First-principles data

At the rev-vdW-DF2 level, 1,3-CHD(ads) on Rh(111) (chd: 1,3-cyclohexadiene) shows a minimum adsorbate–surface C–Rh distance of 2.12 Å and a maximum C–C bond distance in the adsorbate of 1.53 Å.